ωB97M-V//ωB97X-D3(BJ) run on gas-phase dissociative electron attachment e⁻ + Si(OH)(OtBu)3 → Si(OtBu)3⁻ + OH (remark: not checked against measurements) finished: thermochemical threshold energy at 0 K = 4.57 eV
ωB97M-V//ωB97X-D3(BJ) run on the gas-phase dissociative ionization e⁻ + Rh(CO)2(NO) → Rh(CO)2 + NO⁺ + 2 e⁻ (remark: not checked against measurements; unsure, as CCSD(T) disagrees) finished: thermochemical threshold energy at 0 K = 10.93 eV
CCSD(T)//ωB97X-D3(BJ) run on electron-impact dissociative attachment of SiFClBr2 gas forming SiFBr2 and Cl⁻ (remark: not checked against measurements) finished: thermochemical threshold energy at 0 K = 1.17 eV
PBE0-D3(BJ)//ωB97X-D3(BJ) run on gas-phase ion-pair formation e⁻ + W(O)Me2 → W(O)Me⁺ + CH3⁻ + e⁻ (remark: not checked against measurements; a ground state's spin is unsure) finished: thermochemical threshold energy at 0 K = 10.84 eV
CCSD(T)//ωB97X-D3(BJ) run on electron-impact ion-pair formation from gas-phase HfO(OH) giving Hf(OH)⁺ and O⁻ (remark: not checked against measurements) finished: thermochemical threshold energy at 0 K = 12.40 eV
CCSD(T)//ωB97X-D3(BJ) run on SiCl3 + F⁺ + 2e⁻ channel in the electron ionization of gas-phase SiFCl3 (remark: not checked against measurements) finished: thermochemical threshold energy at 0 K = 24.00 eV
CCSD(T)//ωB97X-D3(BJ) run on the gas-phase ion-pair formation e⁻ + RuO2Br2 → RuOBr2⁺ + O⁻ + e⁻ (remark: not checked against measurements; some of this molecule's thresholds have a large triples correction) finished: thermochemical threshold energy at 0 K = 12.03 eV
r2SCAN-D4//ωB97X-D3(BJ) run on gas-phase ion-pair process e⁻ + Al(NH2)2 → Al(NH2)⁺ + NH2⁻ + e⁻ (remark: not checked against measurements) finished: thermochemical threshold energy at 0 K = 10.45 eV
CCSD(T)//ωB97X-D3(BJ) run on the gas-phase dissociative ionization e⁻ + RhHCl → RhH⁺ + Cl + 2 e⁻ (remark: not checked against measurements) finished: thermochemical threshold energy at 0 K = 11.57 eV
PBE0-D3(BJ)//ωB97X-D3(BJ) run on gas-phase ion-pair formation e⁻ + Mo(EtCp)(CO)2(NO) → Mo(EtCp)(CO)(NO)⁻ + CO⁺ + e⁻ (remark: not checked against measurements) finished: thermochemical threshold energy at 0 K = 14.81 eV
B2GP-PLYP-D3(BJ)//ωB97X-D3(BJ) run on the gas-phase dissociative ionization e⁻ + InCl2(OH) → InCl2⁺ + OH + 2 e⁻ (remark: not checked against measurements) finished: thermochemical threshold energy at 0 K = 11.56 eV
PBE0-D3(BJ)//ωB97X-D3(BJ) run on electron-impact ion-pair formation from gas-phase GeBr3I giving GeBr2I⁺ and Br⁻ (remark: not checked against measurements) finished: thermochemical threshold energy at 0 K = 7.66 eV